First-principles data

compound  case  theory  distance from central Cl to ligand O [Å]  O–Cl–O angle [deg]
gaseous ClO2⁺  singlet, cation of: chlorine dioxide  ωB97X-D3(BJ)  1.393  121